Computed values

## NiMn2Se4 (C2/m)
HSE06 results
calculated gap of one spin: 2.00 eV